L12 AgAu3 (space group Pm-3m)
functional: r2SCAN meta-GGA
remark: doubtful
mean magnitude of the group velocity on the Fermi surface: 10.74 10⁵ m/s

Sn2CuAg (space group P3m1)
functional: DFT (PBEsol)
remark: doubtful
mean magnitude of the group velocity on the Fermi surface: 9.145 10⁵ m/s
product of resistivity and electron mean free path, averaged over directions: 7.871 10⁻¹⁶ Ω m²
ab-plane ρ × λ: 7.830 10⁻¹⁶ Ω m²
c-axis resistivity–mean free path product: 7.955 10⁻¹⁶ Ω m²

Cu2Ir (space group P-3m1), -3% (0001) biaxial strain
functional: DFT (PBE)
remark: doubtful
mean magnitude of the group velocity on the Fermi surface: 5.032 10⁵ m/s

WN (space group P63mc)
functional: DFT (PBE)
remark: doubtful
mean magnitude of the group velocity on the Fermi surface: 4.007 10⁵ m/s

CuNi (space group P-6m2)
functional: PW91
mean magnitude of the group velocity on the Fermi surface: 3.442 10⁵ m/s

Heusler FeCo2Ge
functional: DFT-LDA
mean magnitude of the group velocity on the Fermi surface: 2.145 10⁵ m/s
largest atomic spin magnetic moment: 2.632 μB

Sn (space group Pm-3m)
functional: DFT (PBE)
mean magnitude of the group velocity on the Fermi surface: 13.11 10⁵ m/s

CsCl-type FeCo
functional: TPSS
remark: doubtful
mean magnitude of the group velocity on the Fermi surface: 3.720 10⁵ m/s

L12 AuAg3 (space group Pm-3m)
functional: DFT (PBE)
remark: doubtful
mean magnitude of the group velocity on the Fermi surface: 10.77 10⁵ m/s

TiNaNBr (space group R3m), +1.5% (0001) biaxial strain
functional: AM05
mean magnitude of the group velocity on the Fermi surface: 1.426 10⁵ m/s
largest atomic spin magnetic moment: 0.871 μB
total energy per atom referenced to zero strain: 4.606 meV/atom
average in-plane stress (tensile positive): 3.072 GPa

SnGe (space group Fm-3m)
functional: r2SCAN+rVV10
remark: doubtful
mean magnitude of the group velocity on the Fermi surface: 13.79 10⁵ m/s

In (space group Im-3m)
functional: vdW-DF-cx
remark: doubtful
mean magnitude of the group velocity on the Fermi surface: 14.23 10⁵ m/s

Ag
functional: DFT (PBE)
mean magnitude of the group velocity on the Fermi surface: 13.91 10⁵ m/s
G_H: 27.66 GPa
VRH-averaged elastic modulus E: 75.46 GPa
elastic stiffness coefficient c11: 112.5 GPa
elastic stiffness coefficient c12: 82.69 GPa
elastic stiffness coefficient c44: 41.83 GPa
measured: shear modulus 29 GPa (polycrystal, cast block, average over directions, torsion), Young's modulus 83 GPa (fcc), C11 120 GPa (fcc, single crystal, 298 K), C12 93 GPa (cubic, single crystal, 298 K, adiabatic), C44 46.1 GPa (single crystal)

Co3Fe (space group Pm-3m)
functional: DFT (PBE)
remark: doubtful
mean magnitude of the group velocity on the Fermi surface: 3.125 10⁵ m/s

AuAg (space group P-6m2)
functional: DFT (PBE)
mean magnitude of the group velocity on the Fermi surface: 12.38 10⁵ m/s
energy relative to the CuPt-type phase: 9.03 meV/atom

TaAgP2 (space group R-3m), pressure: 10 GPa
functional: DFT (PBEsol)
mean magnitude of the group velocity on the Fermi surface: 4.135 10⁵ m/s

L12 Ni3Fe (space group Pm-3m), uniaxial strain ∥ [001]: +1.5%, transverse dimensions constant
functional: optB88-vdW
remark: doubtful
mean magnitude of the group velocity on the Fermi surface: 2.925 10⁵ m/s

WTaC2 (space group R-3m), +2.4% strain applied along the [1-100] axis
functional: DFT (PBE)
mean magnitude of the group velocity on the Fermi surface: 6.968 10⁵ m/s
total energy per atom referenced to zero strain: 8.524 meV/atom
σ (uniaxial, tension positive): 10.24 GPa

LaTe (space group P63/mmc)
functional: DFT (PBE)
remark: doubtful
mean magnitude of the group velocity on the Fermi surface: 2.933 10⁵ m/s

ScCu (space group Cmcm)
functional: DFT (PBEsol)
remark: doubtful
mean magnitude of the group velocity on the Fermi surface: 2.586 10⁵ m/s

PtZn (space group P63/mmc)
functional: revPBE+SOC
remark: doubtful
mean magnitude of the group velocity on the Fermi surface: 4.980 10⁵ m/s

ZnBC (space group P-6m2)
functional: DFT (PBEsol)
remark: doubtful
mean magnitude of the group velocity on the Fermi surface: 8.591 10⁵ m/s

InAgSe2 (space group R3m)
functional: DFT (PBEsol)
remark: doubtful
mean magnitude of the group velocity on the Fermi surface: 2.935 10⁵ m/s

Co2NBr (space group P-4m2), keeping the Co2NCl lattice
functional: DFT (PBEsol)
mean magnitude of the group velocity on the Fermi surface: 2.265 10⁵ m/s
elastic stiffness coefficient c11: 292.1 GPa
elastic stiffness coefficient c12: 97.89 GPa
elastic stiffness coefficient c13: 158.7 GPa
elastic stiffness coefficient c33: 331.6 GPa
elastic stiffness coefficient c44: -4.41 GPa